compound & system & functional & remark & result \\
\hline
bare Si(100) slab with p(2×2) dimer buckling & Si atom (bonded to F and 3 C) of intact adsorbed SiMe3F, coverage 0.85 × 10¹⁴ cm⁻² & r²SCAN on r²SCAN+rVV10 geometries & at best metastable, as a reacted form is lower & ground-state Bader charge of Si 2.88 e \\
amorphous SiO$_{2}$ surface at a coverage of 4.1 OH per nm² & Si atom (in F2Si; bonded to 2 F, and to O and Si of the surface) of reacted SiF2 (inserted into a surface Si-O bond), coverage 0.69 × 10¹⁴ cm⁻² & r²SCAN on r²SCAN+rVV10 geometries & one small patch, and a learned potential made the glass; the surface is metastable, as it has a lower form; other products may be lower & ground-state Bader charge of Si 2.34 e; q$_{Bader}$(Si) with the core hole (hole charge included) 2.22 e; gain in QTAIM electron population of the adsorbate due to the core hole (exaggerates the charge transfer) 0.85 \\
clean NiSi(010) (Pnma setting, b the shortest axis) & surface Si atom (bonded to H, 4 Ni and Si; 0.1 Å above the adsorbate-free surface's top heavy atom) beside reacted SiH4 (split into SiH3 (on Ni and Si) and H (on Si)), coverage 0.89 × 10¹⁴ cm⁻² & r²SCAN on r²SCAN+rVV10 geometries & the thin slab distorts; the surface is metastable, as it has a lower form; other products may be lower & ground-state Bader charge of Si 0.84 e; q$_{Bader}$(Si) with the core hole (hole charge included) -0.07 e \\
adsorbate-free CoSi$_{2}$(111) cut to expose an intact Si-Co-Si sandwich layer & surface Si atom (bonded to 3 Co and Si, and to Si of the adsorbate; level with the adsorbate-free surface's top heavy atom) beside intact adsorbed SiCl2, coverage 0.91 × 10¹⁴ cm⁻² & r²SCAN on r²SCAN+rVV10 geometries & - & ground-state Bader charge of Si 0.44 e; q$_{Bader}$(Si) with the core hole (hole charge included) -0.57 e \\